Computed values

amorphous SiO2 with 4.1 OH per nm², C atom (in a molecule with no bond to the surface; bonded to N and 2 C; C-N 1.37 Å, C-C 1.40 to 1.41 Å) of intact adsorbed benzotriazole, coverage 0.69 per nm² by r²SCAN+rVV10 (remark: one small patch, and a learned potential made the glass; the surface is metastable, as it has a lower form) -> Δz above the uppermost heavy atom of the adsorbate-free surface -0.2 Å